Simulation summary

We ran DFT-r2SCAN on cubic Ag$_{4}$O [#215] and found that its density is 8.70 g/cm³, its energy above competing phases is 52 meV/atom, its cohesive energy is 2.91 eV/atom and its states at Fermi level is 0.05 per eV per atom.
We ran DFT-r2SCAN on orthorhombic GdFeCo$_{2}$B$_{2}$ [#65] and found that its density is 8.74 g/cm³, its energy above competing phases is 114 meV/atom, its cohesive energy is 5.39 eV/atom and its states at Fermi level is 0.38 per eV per atom.